Q: What does DFT-PBEsol give for rhombohedral Na2Sb4O11 (R-3c, No. 167) (+2% biaxial strain in (10-10), no Poisson relaxation)?
A: The calculated energy band gap is 0.52 eV.

Task: estimate the DFT-PBEsol result for orthorhombic Fe4TeSO12 (Cmmm, No. 65).
Answer: calculated energy band gap 0.00 eV